Calculated properties

MACE-MPA-0 (machine-learned potential) predicts that a (001)-oriented surface of RhSbS (space group P213) (t_film = 9.0 Å) has a surface energy of 0.86 J/m². GGA-PBEsol predicts that LaY2In3 (space group P4/mmm) has a formation energy of -0.57 eV per atom.